First-principles data

[HSE06] In5AlP4As2 in P3m1, using the In5AlP4Sb2 cell parameters: computed E_g^dir = 0.642 eV
[CAM-B3LYP] AlB3N4 in P-43m, -3% [111] uniaxial strain: computed E_g^dir = 8.155 eV